First-principles data

Crystal  Space group  System  Theory  Remark  Result  measured
1T-HfS2  -  +3% (0001) biaxial strain, out-of-plane dimension fixed  GW (G0W0 from LDA)  -  computed band gap E_g 2.08 eV  unstrained HfS2 (P-3m1): band gap 1.9 eV
Ge2V2Te5  No. 164  -  DFT (LDA)  -  average DOS within approximately ±0.2 eV of the Fermi level 0.890 states/eV per atom; degree of spin polarisation around E_F 95.76 %; max. atomic spin moment m_s 2.000 Bohr magnetons  -
LaTiCoAu  Amm2  -  DFT (PBEsol)  -  ΔH_f -0.16 eV atom⁻¹  -
Y2Ni3PCl  No. 160  -  MACE-MPA-0 (machine-learned potential)  doubtful: it relaxed to a cell whose proportions differ from the given one's by over 8%  lowest optical phonon frequency at Γ (imaginary shown as negative) 57.80 cm⁻¹  -
GeSi7C8  No. 160  -  DFT (r2SCAN)  -  electron effective mass 0.51 m_e  -
NbWMo2  No. 35  +1.5% [100] uniaxial strain  PET-OMat-S (machine-learned potential)  -  average volume per atom 16.6 A^3/atom  -
MgB2Cl8  P-3m1  on the lattice of MgB2Br8  PBE0@PBE  -  computed band gap E_g 5.02 eV  -
SnGeO4  Cmmm  +1% biaxial strain in the (001) plane  PET-MAD-S 1.6 (machine-learned potential)  without LO-TO splitting  highest phonon wavenumber at q = 0 (without LO–TO splitting) 784 cm⁻¹  -